compound & system & functional & ligand O–Nb Wiberg bond order & Nb–O(oxo) Wiberg bond order & Nb-OH bond order (Wiberg) & smallest WBI between Nb and a coordinated water molecule & maximum Nb–OH₂ Wiberg bond index \\
\hline
aqueous [NbO(O2)(OH)2(H2O)2]⁻ & distorted pentagonal bipyramidal, singlet, ligand bound by 2 O; ligand, in any protonation state: peroxide & ωB97M-V/SMD//B3LYP-D4 with no outer waters & 0.67 & 1.69 & 0.61 & 0.15 & 0.26 \\
neutral complex [NbO(NO3)(OH)2(H2O)2] in water & distorted octahedral, singlet, ligand bound by 1 O; ligand, in any protonation state: nitrate & ωB97M-V/SMD//B3LYP-D4 with no outer waters & 0.20 & 1.91 & 0.91 & 0.29 & 0.32 \\